Computed values

We ran r²SCAN on Zr6C2O3N (space group C2/m) and found that its interband ε2 (0.5 eV) is 53, its interband ε2 (0.75 eV) is 26, its interband ε2 (1 eV) is 11, its interband ε2 (1.25 eV) is 6.8, its interband ε2 (1.5 eV) is 7.6 and its interband ε2 (2 eV) is 14. We ran r²SCAN on cubic Ru₃W (space group Pm3̄m) and found that its interband ε2 (3 eV) is 29 and its interband ε2 (5 eV) is 12. We ran r²SCAN on Mg3Ga4Al7 (space group C2/m) and found that its interband ε2 (3 eV) is 16 and its interband ε2 (5 eV) is 2.7. We ran r²SCAN on La2Rh4GeSi3 (space group P-4m2) and found that its interband ε2 (0.5 eV) is 49, its interband ε2 (0.75 eV) is 51, its interband ε2 (1 eV) is 49, its interband ε2 (1.25 eV) is 30, its interband ε2 (1.5 eV) is 16 and its interband ε2 (2 eV) is 12.